DFT results

r²SCAN ΔSCF on r²SCAN+rVV10 geometries gives an O atom (in C5H5MgO3; bonded to C and O; accepting an H bond from O; one of 2 alike) of the adsorbed product of the step O-Mg(C5H5)* + O3 → O-Mg(C5H5O3)* (earlier: MgCp2 binds at O-H and loses Cp as CpH) on OH-terminated α-cristobalite SiO2(101) bearing 4.9 single Si–OH groups per square nanometer (surface coverage 0.61 nm⁻²) (remark: its lab check passed, but had no case like this; the product may have lower forms; less sure, as electrons probably drifted into a level that the hole pulls down) a core-level O 1s binding energy (from the vacuum level of the adsorbate-free surface, calibrated to one measured line) of 538.20 eV, a core-level O 1s binding-energy shift (relative to the substrate's own line) of 0.23 eV and a final-state (screening) part of the O 1s shift (relative to the substrate's own line) of -0.91 eV.
HSE06 ΔSCF on r²SCAN+rVV10 geometries predicts that a surface O atom (bonded to Hf, and to Zr of the adsorbate; 0.3 Å above the adsorbate-free surface's top heavy atom) beside the adsorbed product of the step O-H* + O-Zr(C5H5)(NMe2)2* → (O)2Zr(C5H5)(NMe2)* + HNMe2 (earlier: ZrCp(NMe2)3 binds at O-H and loses NMe2 as HNMe2) on OH-terminated m-HfO2(-111) (terminal OH: 2.3 nm⁻², bridging OH: 2.3 nm⁻²) (surface coverage 0.76 nm⁻²) (remark: its lab check passed, but had no case like this; the product may have lower forms) has a core-level O 1s binding energy (from the vacuum level of the adsorbate-free surface, calibrated to one measured line) of 533.89 eV and a core-level O 1s binding-energy shift (relative to the substrate's own line) of -1.31 eV.